Computed values

- methylated amorphous SiO<sub>2</sub> with 2.8 Si-CH<sub>3</sub>/nm² and 1.4 OH/nm² (model of SiOCH), bis(cyclopentadienyl)cobalt adsorbed on a full inhibitor layer of bis(dimethylamino)dimethylsilane (bound by SiMe2(NMe2)2 + H* → SiC4H12N* + C2H7N; 0.7 per nm²), in-plane cell area 1.45 nm²: transition-state theory on HSE06-D3(BJ)//r2SCAN+rVV10 (remark: not checked against measurements; one patch of a glass that a learned potential made; the slab may have a lower form; with estimated vibrations) Arrhenius activation energy of molecular desorption (250 °C) 0.57 eV, log10 of the rate constant of molecular desorption in s⁻¹ (150 °C) 9.4, log10 of the rate constant of molecular desorption in s⁻¹ (250 °C) 10.7, log10 of the rate constant of molecular desorption in s⁻¹ (350 °C) 11.6